Simulation summary

tetragonal Ba2TiSnO6 [P4mm, tetragonal], (001) biaxial strain, ε = +1%; PET-OMAD-S (machine-learned potential); energy relative to the unstrained cell 2.460 meV/atom; mean in-plane stress, positive in tension 2.891 GPa
orthorhombic MnTa2NbO8 [Imm2, orthorhombic]; GGA-PBEsol (remark: not the ground state); density of states within about 0.4 eV of the Fermi level 0.262 states/eV per atom; spin polarisation near the Fermi level -42.19 %; largest spin moment on one atom 3.714 μB